Computed values

At the r²SCAN level, Sb substituting for Ca in Ca4Al6O13 in I-43m (1 in 8) shows a lattice constant a of 8.800 Å, a mean distance from the doped site to its 4 nearest neighbours of 2.360 Å and a change in volume per atom of 0.171 %.

According to r²SCAN, rhombohedral Al₄GaAg₂ in R3̄m, no. 166 has a lattice constant a of 2.935 Å and a lattice constant c of 46.24 Å.

At the HSE06 level, PbHfO3 in Ima2 shows a lattice constant a of 5.506 Å, a lattice constant b of 9.874 Å, a lattice constant c of 5.532 Å, a density of 9.579 g/cm³, a mean distance to the nearest neighbour of 2.112 Å and a mean distance from Pb to its 6 nearest neighbours of 2.556 Å.

According to r²SCAN, Ir substituting for Co in SrCoRuGe2 in I-4m2 (1 in 5) has a lattice constant a of 4.176 Å, a lattice constant c of 10.63 Å, a mean distance from the doped site to its 4 nearest neighbours of 2.464 Å and a change in volume per atom of 0.753 %.

At the HSE06 level, a carbon substitutional on sulfur (C_S) in orthorhombic indium monosulfide in Pnnm, no. 58 (x_C = 12.5%) shows a lattice constant a of 5.080 Å, a lattice constant b of 10.33 Å, a lattice constant c of 3.909 Å, a mean distance from the doped site to its 3 nearest neighbours of 2.223 Å and a change in volume per atom of 0.392 %.

At the PBEsol level, a gallium substitutional on germanium (Ga_Ge) (5-fold site) in monoclinic Pd₄La₃Ge₄ in C2/m, no. 12 (1 of 12 replaced) shows a lattice constant a of 5.991 Å, a lattice constant b of 25.18 Å, a lattice constant c of 4.144 Å, a mean distance from the doped site to its 5 nearest neighbours of 2.530 Å and a change in volume per atom of 0.068 %.

At the r²SCAN level, Sr substituting for Ba in BaCaZn in P4/mmm (25% Sr) shows a lattice constant a of 3.897 Å, a lattice constant c of 14.14 Å, a mean distance from the doped site to its 4 nearest neighbours of 3.338 Å and a change in volume per atom of -2.457 %.

At the HSE06 level, RbAlS2 in Ama2 shows a lattice constant a of 5.811 Å, a lattice constant b of 12.43 Å, a lattice constant c of 7.182 Å, a density of 2.261 g/cm³, a mean distance to the nearest neighbour of 2.527 Å and a mean distance from S to its 2 nearest neighbours of 2.251 Å.

At the r²SCAN level, tetragonal ZnAg₂Ca₃ in P4/mmm, no. 123 shows a lattice constant a of 3.667 Å, a lattice constant c of 11.10 Å, a density of 4.466 g/cm³, a mean distance to the nearest neighbour of 3.177 Å and a shortest distance between two atoms of 3.164 Å.

According to r²SCAN, trigonal AlGeO₃ in P3̄1m, no. 162 has a lattice constant a of 4.821 Å, a lattice constant c of 5.785 Å, a density of 4.209 g/cm³, a mean distance to the nearest neighbour of 1.805 Å and a shortest distance between two atoms of 1.783 Å.

At the PBEsol level, a lithium substitutional on copper (Li_Cu) in monoclinic Bi₄CuNi₂ in P2₁/m, no. 11 (1 of 4 replaced) shows a lattice constant a of 3.917 Å, a lattice constant b of 12.58 Å, a lattice constant c of 6.670 Å, a mean distance from the doped site to its 2 nearest neighbours of 2.436 Å and a change in volume per atom of 0.499 %.

At the r²SCAN level, a phosphorus substitutional on carbon (P_C) (site 2 of 8) in trigonal Ti₃Si₅C₈ in P3m1, no. 156 (x_P = 3.12%) shows a lattice constant a of 3.184 Å, a lattice constant c of 21.09 Å, a mean distance from the doped site to its 4 nearest neighbours of 2.234 Å and a change in volume per atom of 1.858 %.